{"compound": "Mg4PBr5", "space_group": "No. 189", "method": "DFT-r2SCAN", "calculated energy gap [eV]": 2.6}
{"compound": "ilmenite-type ZnSnO3", "system": "(0001)-plane biaxial strain: +1%", "method": "rigid-ion Morse (force field)", "lowest q = 0 optical phonon frequency ν_opt (minus sign if imaginary) [cm^-1]": 121.5}
{"compound": "K2CaC2O6", "space_group": "R-3m", "method": "LDA+U", "CBM effective mass [m₀]": 1.10}
{"compound": "CdSiN2", "space_group": "No. 160", "system": "P = 4 GPa", "method": "DFT-PBE", "remark": "without LO-TO splitting", "highest-frequency Γ mode without LO–TO splitting [cm^-1]": 1069}